{"formula": "NaAuNpSe3", "sg": "Cmcm", "xc": "r2SCAN+rVV10", "m*h,a [m_0]": 0.39, "hole effective mass along c [m_0]": 1.6, "hole eff. mass (b direction) [m_0]": 38}
{"formula": "Nb2RuPtSn2", "sg": "I-42d", "xc": "r²SCAN", "in-plane (ab) hole effective mass [m_0]": 0.90, "hole effective mass along c [m_0]": 4.6}
{"formula": "CsBaCrCl6", "sg": "P312", "xc": "r2SCAN+U+rVV10", "in-plane (ab) hole effective mass [m_0]": 24, "hole effective mass along c [m_0]": 6.8}
{"formula": "Ca2NiPoO6", "sg": "P21/c", "xc": "r2SCAN+U", "hole effective mass mh* at 4° from the (001) normal [m_0]": 0.82, "hole eff. mass (b direction) [m_0]": 1.8, "hole eff. mass (4° from a) [m_0]": 1.9}
{"formula": "RbTl2F8", "sg": "C2/m", "xc": "r²SCAN", "m*h,a [m_0]": 1.5, "hole effective mass perpendicular to the ab plane [m_0]": 2.9}
{"formula": "MnSe", "sg": "P4/nmm", "xc": "r2SCAN+rVV10", "in-plane (ab) hole effective mass [m_0]": 1.1, "hole effective mass along c [m_0]": 0.67}
{"formula": "K3LiNiO4", "sg": "C2/c", "xc": "r2SCAN+U", "mh* (6° from a*) [m_0]": 5.0, "hole effective mass at 6 degrees from the crystallographic c direction [m_0]": 29}
{"formula": "SnSb6Te10", "sg": "R-3m", "xc": "r2SCAN+rVV10", "in-plane (ab) hole effective mass [m_0]": 0.090, "hole effective mass along c [m_0]": 0.27}
{"formula": "C10H21Br2N3", "sg": "P21", "xc": "r2SCAN+rVV10", "effective mass of holes at an angle of 11° to [101] [m_0]": 30, "hole eff. mass (b direction) [m_0]": 31}
{"formula": "SbH4PO4F6", "sg": "C2/c", "xc": "r2SCAN+rVV10", "hole eff. mass (b direction) [m_0]": 12, "hole eff. mass (7° from a) [m_0]": 16, "hole effective mass mh* at 7° from the (001) normal [m_0]": 42}
{"formula": "Ag4I3Br", "sg": "I-42m", "xc": "r2SCAN+rVV10", "in-plane (ab) hole effective mass [m_0]": 0.92, "hole effective mass along c [m_0]": 0.93}
{"formula": "KCoF4", "sg": "Cmcm", "xc": "r2SCAN+U", "m*h,a [m_0]": 3.0, "hole effective mass along c [m_0]": 3.7}
{"formula": "PbInTiI6", "sg": "P1", "xc": "r2SCAN+U+rVV10", "effective mass of holes at an angle of 3° to [1−1−1] [m_0]": 0.97, "effective mass of holes at an angle of 8° to [01−1] [m_0]": 1.9, "effective mass of holes at an angle of 13° to [111] [m_0]": 6.6}
{"formula": "C7H5I2O2Re", "sg": "C2/m", "xc": "r2SCAN+rVV10", "hole effective mass at 13 degrees from the crystallographic c direction [m_0]": 2.1, "mh* (13° from a*) [m_0]": 11, "hole eff. mass (b direction) [m_0]": 12}
{"formula": "difluorophenol", "sg": "P212121", "xc": "r2SCAN+rVV10", "m*h,a [m_0]": 3.6, "hole eff. mass (b direction) [m_0]": 6.3, "hole effective mass along c [m_0]": 35}
{"formula": "CsZnUTe3", "sg": "Cmcm", "xc": "r2SCAN+rVV10", "m*h,a [m_0]": 0.56, "hole effective mass along c [m_0]": 8.3}
{"formula": "Cs2RbMn3Cl9", "sg": "R-3m", "xc": "r2SCAN+U+rVV10", "in-plane (ab) hole effective mass [m_0]": 4.7}
{"formula": "NaLiTeSe3", "sg": "P21/m", "xc": "r2SCAN+rVV10", "hole eff. mass (b direction) [m_0]": 0.64, "hole effective mass mh* at 18° from the (001) normal [m_0]": 1.2, "hole eff. mass (18° from a) [m_0]": 5.7}
{"formula": "Na6Hf2O7", "sg": "P-1", "xc": "r²SCAN", "effective mass of holes at an angle of 5° to [1−1−1] [m_0]": 3.6, "effective mass of holes at an angle of 13° to [01−1] [m_0]": 12, "hole eff. mass (21° from a) [m_0]": 20}
{"formula": "Cs4SnS4", "sg": "P42/nmc", "xc": "r2SCAN+rVV10", "in-plane (ab) hole effective mass [m_0]": 3.0, "hole effective mass along c [m_0]": 2.5}
{"formula": "CsTlIn2Br8", "sg": "I-4", "xc": "r2SCAN+rVV10", "in-plane (ab) hole effective mass [m_0]": 5.7, "hole effective mass along c [m_0]": 15}
{"formula": "barium disulfide", "sg": "I4/mcm", "xc": "r2SCAN+rVV10", "in-plane (ab) hole effective mass [m_0]": 0.45, "hole effective mass along c [m_0]": 3.1}
{"formula": "C20H20N2NiO10", "sg": "P-1", "xc": "r2SCAN+rVV10", "effective mass of holes at an angle of 14° to [10−1] [m_0]": 10, "effective mass of holes at an angle of 24° to [111] [m_0]": 20, "mh* (14° from b) [m_0]": 46}
{"formula": "BaNdReN4", "sg": "P21/m", "xc": "r²SCAN", "hole eff. mass (b direction) [m_0]": 1.4, "hole effective mass mh* at 7° from the (001) normal [m_0]": 9.2, "hole eff. mass (7° from a) [m_0]": 14}
{"formula": "CsRb2Tl3Cl6", "sg": "C2/m", "xc": "r2SCAN+rVV10", "hole eff. mass (b direction) [m_0]": 1.6, "hole effective mass along c [m_0]": 1.6}
{"formula": "Tl2SnTeO6", "sg": "P-31c", "xc": "r2SCAN+rVV10", "in-plane (ab) hole effective mass [m_0]": 0.85, "hole effective mass along c [m_0]": 0.63}
{"formula": "C18H13BrSe", "sg": "P-1", "xc": "r2SCAN+rVV10", "effective mass of holes at an angle of 19° to [1−1−1] [m_0]": 10, "mh* (19° from a*) [m_0]": 32, "effective mass of holes at an angle of 12° to [1−11] [m_0]": 39}
{"formula": "SnW3(PO4)6", "sg": "P1", "xc": "r2SCAN+U", "hole eff. mass (3° from a) [m_0]": 21, "hole effective mass at 17 degrees from the crystallographic c direction [m_0]": 26}
{"formula": "Mg2ZnF6", "sg": "Pnnm", "xc": "r²SCAN", "hole eff. mass (b direction) [m_0]": 5.4, "m*h,a [m_0]": 15}
{"formula": "Rb3OF", "sg": "C2/c", "xc": "r2SCAN+rVV10", "hole effective mass at 2 degrees from the crystallographic c direction [m_0]": 16, "hole eff. mass (b direction) [m_0]": 18}
{"formula": "NaMgInBr6", "sg": "P-31c", "xc": "r2SCAN+rVV10", "in-plane (ab) hole effective mass [m_0]": 12, "hole effective mass along c [m_0]": 1.7}
{"formula": "Na3Dy2HoS6", "sg": "C2/m", "xc": "r²SCAN", "m*h,a [m_0]": 0.78, "hole eff. mass (b direction) [m_0]": 0.78, "hole effective mass perpendicular to the ab plane [m_0]": 2.7}